Simulation summary

Compound; System; Theory; Remark; Change in standard Gibbs free energy at 25 °C [kJ mol⁻¹]
aqueous conversion of [Sc(C2H5O7P2)(H2O)4] (pentagonal bipyramidal, singlet, ligand bound by 3 phosphoryl O, protonated at alcohol O and phosphoryl O) to [Sc(C2H5O7P2)(H2O)6] (square antiprismatic, singlet, ligand bound by 2 phosphoryl O, protonated at alcohol O and phosphoryl O); "balanced by liquid water; ligand, in any protonation state: 1-hydroxyethane-1,1-diphosphonate"; ωB97M-V/SMD//B3LYP-D4 with 12 explicit outer waters and a learned potential's vibrations; "not checked against measurements; unsure by about 10 kJ/mol"; 15.0
the aqueous conversion of [La(C6H4O2)(OH)(H2O)4] (pentagonal bipyramidal, singlet, ligand bound by 2 phenolic O) to [La(C6H4O2)(OH)(H2O)3] (trigonal prismatic, singlet, ligand bound by 2 phenolic O); "balanced by liquid water; ligand, in any protonation state: catecholate"; ωB97M-V/SMD//B3LYP-D4 with 12 explicit outer waters and a learned potential's vibrations; "not checked against measurements; unsure by about 10 kJ/mol"; 12.0
aqueous conversion of [Cd(C2H4NO2)2(H2O)2] (distorted octahedral, singlet, ligand bound by 2 amine N and 2 carboxyl O) to [Cd(C2H4NO2)2] (tetrahedral, singlet, ligand bound by 2 amine N and 2 carboxyl O); "balanced by liquid water; ligand, in any protonation state: glycinate"; ωB97M-V/SMD//B3LYP-D4 with no outer waters; not checked against measurements; 8.8
the aqueous conversion of [TeF2(OH)3]⁻ (distorted square pyramidal, singlet) to [TeOF2(OH)]⁻ (seesaw, singlet); balanced by liquid water; r²SCAN-D4/SMD//B3LYP-D4 with no outer waters; not checked against measurements; -16.4
aqueous conversion of [Au(C3H2O4)2]⁻ (square planar, singlet, ligand bound by 4 carboxyl O) to [Au(C3H2O4)(C3H3O4)(OH)]⁻ (square planar, singlet, ligand bound by 3 carboxyl O, protonated at carboxyl O); "balanced by liquid water; ligand, in any protonation state: malonate"; ωB97M-V/SMD//B3LYP-D4 with 12 explicit outer waters and a learned potential's vibrations; "not checked against measurements; unsure by about 10 kJ/mol"; 1.0
aqueous conversion of [Mn(C3H2O4)2(H2O)2]²⁻ (octahedral, sextet, ligand bound by 4 carboxyl O) to [Mn(C3H2O4)2]²⁻ (tetrahedral, sextet, ligand bound by 4 carboxyl O); "balanced by liquid water; ligand, in any protonation state: malonate"; LC-ωPBE-D3(BJ)/SMD//B3LYP-D4 with no outer waters; not checked against measurements; 5.5
the aqueous conversion of [Bi(C10H12N2O8)(H2O)2]⁻ (dodecahedral, singlet, ligand bound by 2 amine N and 4 carboxyl O) to [Bi(C10H12N2O8)]⁻ (octahedral, singlet, ligand bound by 2 amine N and 4 carboxyl O); "balanced by liquid water; ligand, in any protonation state: ethylenediaminetetraacetate"; LC-ωPBE-D3(BJ)/SMD//B3LYP-D4 with no outer waters; not checked against measurements; -20.9
the aqueous conversion of [VO(HPO4)(H2O)4] (distorted octahedral, doublet, ligand bound by 1 phosphoryl O, protonated at phosphoryl O) to [VO(HPO4)(H2O)2] (square pyramidal, doublet, ligand bound by 2 phosphoryl O, protonated at phosphoryl O); "balanced by liquid water; ligand, in any protonation state: phosphate"; r²SCAN-D4/SMD//B3LYP-D4 with no outer waters; not checked against measurements; -2.4
aqueous conversion of [Zr(P2O7)(H2O)6] (square antiprismatic, singlet, ligand bound by 2 phosphoryl O) to [Zr(HP2O7)(OH)(H2O)3] (pentagonal bipyramidal, singlet, ligand bound by 3 phosphoryl O, protonated at phosphoryl O); "balanced by liquid water; ligand, in any protonation state: pyrophosphate"; LC-ωPBE-D3(BJ)/SMD//B3LYP-D4 with no outer waters; not checked against measurements; -24.0
aqueous conversion of [Zn(C4H13N3)(H2O)3]²⁺ (octahedral, singlet, ligand bound by 3 amine N) to [Zn(C4H13N3)(H2O)2]²⁺ (trigonal bipyramidal, singlet, ligand bound by 3 amine N); "balanced by liquid water; ligand, in any protonation state: diethylenetriamine"; ωB97M-V/SMD//B3LYP-D4 with 12 explicit outer waters and a learned potential's vibrations; "not checked against measurements; unsure by about 10 kJ/mol"; 4.0
aqueous conversion of [Nb(O2)3(H2O)2]⁻ (roughly dodecahedral, singlet, ligand bound by 6 O) to [Nb(HO2)(O2)2(OH)]⁻ (pentagonal pyramidal, singlet, ligand bound by 5 O, protonated at O); "balanced by liquid water; ligand, in any protonation state: peroxide"; PBE0-D3(BJ)/SMD//B3LYP-D4 with no outer waters; not checked against measurements; -0.1
aqueous conversion of [MoO(C2H3O2)(OH)2(H2O)2] (distorted octahedral, doublet, ligand bound by 1 carboxyl O) to [MoO(C2H3O2)(OH)2(H2O)] (square pyramidal, doublet, ligand bound by 1 carboxyl O); "balanced by liquid water; ligand, in any protonation state: acetate"; r²SCAN-D4/SMD//B3LYP-D4 with no outer waters; not checked against measurements; -7.9
the aqueous conversion of [Zn(C7H3NO4)(H2O)4] (octahedral, singlet, ligand bound by 1 carboxyl O and 1 ring N) to [Zn(C7H3NO4)(H2O)2] (trigonal bipyramidal, singlet, ligand bound by 2 carboxyl O and 1 ring N); "balanced by liquid water; ligand, in any protonation state: dipicolinate"; LC-ωPBE-D3(BJ)/SMD//B3LYP-D4 with no outer waters; not checked against measurements; -30.3
aqueous conversion of [Fe(NO3)2(H2O)3] (pentagonal bipyramidal, quintet, ligand bound by 4 O) to [Fe(NO3)2(H2O)4] (octahedral, quintet, ligand bound by 2 O); "balanced by liquid water; ligand, in any protonation state: nitrate"; ωB97M-V/SMD//B3LYP-D4 with no outer waters; not checked against measurements; 14.6
aqueous conversion of [Al(C8H4O4)(H2O)4]⁺ (octahedral, singlet, ligand bound by 2 carboxyl O) to [Al(C8H5O4)(OH)(H2O)4]⁺ (octahedral, singlet, ligand bound by 1 carboxyl O, protonated at carboxyl O); "balanced by liquid water; ligand, in any protonation state: phthalate"; ωB97M-V/SMD//B3LYP-D4 with no outer waters; not checked against measurements; 13.5
the aqueous conversion of [Zr(C4H4O5)(OH)2(H2O)2] (pentagonal bipyramidal, singlet, ligand bound by 1 alcohol OH and 2 carboxyl O, protonated at coordinated alcohol O) to [Zr(C4H5O5)(OH)3(H2O)] (octahedral, singlet, ligand bound by 1 alcohol OH and 1 carboxyl O, protonated at carboxyl O and coordinated alcohol O); "balanced by liquid water; ligand, in any protonation state: L-malate"; ωB97M-V/SMD//B3LYP-D4 with 12 explicit outer waters and a learned potential's vibrations; "not checked against measurements; unsure by about 10 kJ/mol"; 21.0